{"compound": "orthorhombic Hf3MnN (110) surface", "space_group": "#63", "system": "6.2-Å-thick slab", "method": "r2SCAN", "remark": "doubtful", "nearest-neighbor distance averaged over all atoms [Å]": 2.270, "separation of the film's two opposite outermost atomic planes [Å]": 5.476, "smallest interatomic separation [Å]": 2.099}
{"compound": "tetragonal Rh5Pt2 (100) surface", "space_group": "#139", "system": "5.4-Å-thick slab", "method": "r2SCAN", "remark": "doubtful: the cells may differ in a second way, such as a distortion that only some of them made, so their differences needn't come from the stated change", "nearest-neighbor distance averaged over all atoms [Å]": 2.596, "separation of the film's two opposite outermost atomic planes [Å]": 4.646, "smallest interatomic separation [Å]": 2.488}